First-principles data

NaLiIr$_2$O$_4$ (P2/m, No. 10)
functional: PBE
mean Ir-site bond distance (CN = 6): 2.101 Å

PdIrSi2 (P21/m)
functional: PBE
mean Ir-site bond distance (CN = 6): 2.460 Å